| compound | symmetry | case | method | no. of unpaired electrons for defect charge +1 | no. of unpaired electrons for defect charge 0 | no. of unpaired electrons for defect charge -1 |
|---|---|---|---|---|---|---|
| monoclinic Sr3W2O9 | C2/c | interstitial H (H_{i}) | r2SCAN with HSE06 band edges | 0.00 | 1 | 0.00 |